First-principles data

Zr2AuAl in P4/mmm, no. 123 by DFT-r2SCAN → volume 19 Å³/atom
Na6GaF12 in R-3 by DFT-HSE06 → calculated band gap 3.1 eV
CsSb2 in C2/m, no. 12 by r²SCAN+rVV10 → mean Bader basin volume (Cs) 41.4 Å³, mean Bader basin volume (Sb) 43.8 Å³
Tl2B12H12 in Fm-3 by GW (G₀W₀@r²SCAN) → calculated band gap 6.5 eV
MnNiRhGe in I-4m2 by DFT-r2SCAN → mean Bader charge (Mn) 0.79 e, mean Bader charge (Ni) -0.13 e, mean Bader charge (Rh) -0.73 e, mean Bader charge (Ge) 0.07 e
C2H3F2NO in P2_1/c, no. 14 by r²SCAN+rVV10 → mean Bader basin volume (C) 5.1 Å³, mean Bader basin volume (H) 3.2 Å³, mean Bader basin volume (O) 15.9 Å³, mean Bader basin volume (N) 15.6 Å³, mean Bader basin volume (F) 14.3 Å³
CsTlSbF5 in Cmcm, no. 63 by DFT-r2SCAN → calculated least direct gap 4.59 eV, calculated band gap with spin-orbit coupling 4.39 eV
HfGeSe3 in Pnma, no. 62 by DFT-HSE06 → calculated least direct gap 1.32 eV, calculated band gap with spin-orbit coupling 1.27 eV, calculated least direct gap with spin-orbit coupling 1.29 eV
K2LiTlSb2 in Ibam, no. 72 by r²SCAN+rVV10 → quadrupole coupling size (Sb) 379 MHz, highest NQR line (Sb) 113 MHz
Hf3Pt4Bi2Sb2 in I-42m, no. 121 by DFT-r2SCAN → field gradient Vzz (Bi) 11.2 ×10²¹ V/m², field gradient's asymmetry (Bi) 0.10, quadrupole coupling size (Bi) 115 MHz, highest NQR line (Bi) 19.1 MHz, field gradient Vzz (Sb) -10.5 ×10²¹ V/m², field gradient's asymmetry (Sb) 0.05
C5H7BClNO2 in Pc, no. 7 by r²SCAN+rVV10 → electron mass (along b) 8.9 m_e, electron mass (at 5° from the normal to the bc plane) 12 m_e
MnPtCuGa in F-43m by DFT-r2SCAN → nearest neighbours (Mn–Cu) 2.63 Å, nearest neighbours (Mn–Pt) 2.63 Å, nearest neighbours (Pt–Ga) 2.63 Å
K2VS3 in P-1, no. 2 by r²SCAN+rVV10 shifted to the HSE06 gap → calculated onset above band gap 0.12 eV, onset of direct absorption at 10 per μm 2.77 eV, direct absorption at 589 nm 0.00 per μm, efficiency of an ideal solar cell 0.5 μm thick by direct absorption 15.0 %
Rb2Zr(AsO4)2 in P-3, no. 147 by DFT-r2SCAN → mean electron effective mass 1.00 m_e
Zr2Mn3Ge in P6_3/mmc, no. 194 by DFT-r2SCAN → nearest neighbours (Mn–Mn) 2.58 Å, nearest neighbours (Mn–Ge) 2.60 Å, nearest neighbours (Zr–Mn) 2.94 Å
CsZrBS4 in P2_1/m, no. 11 by DFT-r2SCAN → electrons per atom (filled shells, Cs 5p) 6.0, band centre from the valence band top (filled shells, Cs 5p) -8.30 eV, electrons per atom (filled shells, Zr 4d) 2.5, electrons per atom (filled shells, B 2p) 2.3, electrons per atom (filled shells, S 3p) 4.6, band centre from the valence band top (filled shells, S 3p) -2.69 eV
MgNi2Ge in P6_3/mmc, no. 194 by DFT-r2SCAN → nearest neighbours (Ni–Ge) 2.37 Å, nearest neighbours (Mg–Ni) 2.61 Å
BaSn3S4 in Pm, no. 6 by r²SCAN+rVV10 → electron density of states mass 0.76 m_e, effective density of conduction states at 300 K 1.7e+19 per cm³, distance to the next conduction band 0.25 eV, hole mass 0.44 m_e, hole density of states mass 0.71 m_e, effective density of valence states at 300 K 1.5e+19 per cm³
In5Sn in C2/m by DFT-r2SCAN → unscreened plasma energy of free electrons 9.00 eV, least unscreened plasma energy over polarisations 8.44 eV, lowest plasmon 11.56 eV, plasmonic quality −ε1/ε2 at 633 nm 1.2, sunlight absorbed by an opaque piece 15 %, daylight through a 10 nm film 12 %
CuTi2Se4 in Fd-3m, no. 227 by DFT-r2SCAN → nearest neighbours (Cu–Se) 2.36 Å, nearest neighbours (Ti–Se) 2.58 Å
Sb5Se5S2 in C2/m, no. 12 by r²SCAN+rVV10 → unscreened plasma energy of free electrons 2.85 eV, least unscreened plasma energy over polarisations 0.52 eV, sunlight absorbed by an opaque piece 51 %, daylight through a 10 nm film 24 %, mean interband ε2 from 800 to 2500 nm 12
RhV3S6 in P-1, no. 2 by DFT-r2SCAN → largest spin moment within a sphere 1.43 μB
Ba8CaMg2 in Immm, no. 71 by DFT-r2SCAN → elastic constant (C11) 19.3 GPa, elastic constant (C12) 4.1 GPa, elastic constant (C13) 8.6 GPa, elastic constant (C22) 20.0 GPa, elastic constant (C23) 7.8 GPa, elastic constant (C33) 12.3 GPa
V4Mo3Mn in P4/mmm, no. 123 by DFT-r2SCAN → states at the Fermi level per eV per atom of its element (V 3d) 0.54, states at the Fermi level per eV per atom of its element (Mo 4d) 0.40, states at the Fermi level per eV per atom of its element (Mn 3d) 0.37
Sc2CuGa in P4/mmm, no. 123 by DFT-r2SCAN → elastic constant (C11) 134 GPa, elastic constant (C12) 65.6 GPa, elastic constant (C13) 70.7 GPa, elastic constant (C33) 137 GPa, elastic constant (C44) 68.8 GPa, elastic constant (C66) 63.7 GPa
LaMg5Ag4 in P4/mmm, no. 123 by DFT-r2SCAN → width of hyperbolic range 0.00 eV, mean interband ε2 from 800 to 2500 nm 44
K2AgSn3S8 in R3m, no. 160 by DFT-HSE06 → sizes of the largest moments within atomic spheres (Ag) 0.23 μB, sizes of the largest moments within atomic spheres (S) 0.12 μB
Ba2CuAgP2 in P-6m2, no. 187 by r²SCAN+rVV10 → colour CIELAB (L*) 72, colour CIELAB (a*) -3, colour CIELAB (b*) 5, colour CIELAB (C*) 6
Ca2CoTaO6 in P2_1/m, no. 11 by r²SCAN+U → elastic constant (C11) 269 GPa, elastic constant (C12) 104 GPa, elastic constant (C13) 119 GPa, elastic constant (C22) 334 GPa, elastic constant (C23) 108 GPa, elastic constant (C33) 282 GPa
Bi2MgO4 in C2/m by DFT-r2SCAN → mean Bader charge (Bi) 1.83 e, mean Bader charge (Mg) 1.76 e, mean Bader charge (O) -1.35 e
Rh3Pt8Cu2 in P-1 by DFT-r2SCAN → net magnetic moment 0.0 μB/atom
AmMo2O7F in P2/c by DFT-r2SCAN → mean Bader basin volume (Am) 17.4 Å³, mean Bader basin volume (Mo) 9.7 Å³, mean Bader basin volume (O) 15.8 Å³, mean Bader basin volume (F) 17.2 Å³